First-principles data

We ran DFT (PBEsol) on HfTi3O8 (C222) and found that its static relative permittivity is 97.